[harmonic transition-state theory on r2SCAN+rVV10//rev-vdW-DF2] H atom transfer from adsorbed CH₃C(CH₂)N to the Al-terminated NiAl(100) surface, leaving CH₂C(CH₂)N* (remark: the same calculation in rev-vdW-DF2 missed its lab check on barriers): log10(k_f/s⁻¹) at 200 °C = 3.4, log10(k_f/s⁻¹) at 300 °C = 5.0, log10(k_f/s⁻¹) at 400 °C = 6.1, 300 °C reverse rate constant per site at unit coverages, log10(k/s⁻¹) = -4.3
[r2SCAN+rVV10] OH-terminated 4H-SiC(0001) (one OH per surface Si atom), band of the bend of OH bonded to Hf and Si (2 modes per cell) at the reacting site after the step O-H* + HfCl4 → O-HfCl3* + HCl, simulation cell of 1.0 nm² (remark: an idealized termination; the product may have lower forms): intensity-weighted centroid of the harmonic frequencies = 1114 cm-1, harmonic wavenumber ν̃ of the deuterated analogue (D instead of H) = 838 cm-1
[harmonic transition-state theory on optB88-vdW//rev-vdW-DF2] reaction SiH3N(CH3)2* → N(CH3)2* + SiH3* on Si-terminated MnP-type RhSi(011) (axes b < a < c) precovered with 7.6 Cl per nm², A = 1.58 nm² (remark: the same calculation in rev-vdW-DF2 missed its lab check on clean surfaces' barriers; any barrier to entering the layer is left out; may be too fast, as any rise to the separated fragments isn't counted): decadic logarithm of the reactive sticking coefficient at 300 °C in the absence of blocking by the layer = -3.7
[rev-vdW-DF2] reaction Rh(hfac)(CO)₂* → Rh(CF₃C(O)CC(CF₃)O)(CO)₂* + H* on Rh(211) precovered with 4.5 Si per nm², 1.78 nm² cell, hfac: hexafluoroacetylacetonate (remark: this method missed its lab check on clean surfaces' barriers): E_TS − E_IS, with the adsorbed reactant as initial state = 0.84 eV, apparent activation barrier, referenced to the gas-phase reactant = -2.56 eV
[LAK on r2SCAN geometries] amorphous Ga-Zn oxide (Ga:Zn = 1:2), Ga atom (with a share of the trapped electrons; neighbours O at 1.89, 1.93 and 1.94 Å; nearest metal Zn at 2.47 Å; 1.49 Å from the defect) at an O vacancy (charge 0; the missing O was bonded to 1 Ga and 2 Zn; nearest metals Ga at 1.5 Å, Zn at 1.5 Å, Zn at 2.1 Å, Ga at 3.2 Å and Zn at 3.4 Å) (remark: such values missed their lab check; a learned potential made the glass; the sign means little, as η is near 1): quadrupole interaction constant C_Q of the ⁷¹Ga nucleus = 18.2 MHz, asymmetry η_Q of the quadrupole coupling tensor = 0.96
[r2SCAN + T-matrix and Boltzmann transport] β-silicon nitride (P6₃/m), substitutional aluminum on the silicon site (AlSi), neutral defect, S = 1/2, directionally averaged (remark: this method missed its lab check; leaves out scattering by the defect's spin or reorientation; this method makes the pure crystal's conductivity far too high; a defect's relative effect may be much too large; sensitive to a small gap between the defect's levels): n_defect for a 10% reduction in κ_L at room temperature = 1.2e+19 cm^-3, n_defect for a 50% reduction in κ_L at room temperature = 1.8e+20 cm^-3
[harmonic transition-state theory on r2SCAN+rVV10//rev-vdW-DF2] Co(CO)₂(NO)* dissociation into Co(CO)₂* and NO* on the Co/Si-terminated CoSi₂(110) surface (remark: the same calculation in rev-vdW-DF2 missed its lab check on barriers): log10(k_f/s⁻¹) at 200 °C = 6.0
[RPBE//rev-vdW-DF2] O₃* → O₂* + O* on Ru(10-15) precovered with 1.2 dmpd nm⁻², 1.69 nm² cell, dmpd: 2,4-dimethylpentadienyl (remark: not checked against measurements; an adsorbed state may be short-lived; it may split as it lands): reaction energy at infinite separation of the adsorbed species = -3.32 eV